Calculated properties

Within r²SCAN on r²SCAN+rVV10 geometries, a Cl atom (in ClP; bonded to P; accepting an H bond from O) of reacted PCl3 (split into ClP (on O) and 2 × Cl (on Zr)) on hydroxylated (-111) surface of monoclinic ZrO2 with 4.5 bridging OH groups per nm² (at a coverage of 0.75/nm²) (remark: other products may be lower) is found to have a Bader charge of Cl (ground state) of -0.56 e, a Bader charge of Cl (with the core hole, counting its charge) of 0.08 e and an adsorbate's gain of Bader electrons with the core hole (which overstates the charge transfer) of 0.23.